First-principles data

r²SCAN run on Pd5Pt3Si [Imm2] finished: mean Pt–neighbor distance (12 nearest neighbors) = 2.751 Å
r²SCAN run on Pt7Pd5La2Sb2 [Fmm2] finished: mean Pt–neighbor distance (12 nearest neighbors) = 2.920 Å